We ran DFT (r2SCAN) on a cubic Al13Mg16(211) slab [I-43m] and found that its surface energy γ is 0.8 J m⁻².

We ran DFT (r2SCAN) on a tetragonal AlAu2Ni(110) slab [P4mm] (spin polarization neglected) and found that its surface energy γ is 1.2 J m⁻².

We ran DFT (r2SCAN) on a hexagonal Al9Co2K(20-21) slab [P6/mmm] (spin polarization neglected) and found that its surface energy γ is 1.3 J m⁻².

We ran r²SCAN+rVV10 on a monoclinic In2Se7Y4(010) slab [C2/m] and found that its surface energy γ is 0.7 J m⁻².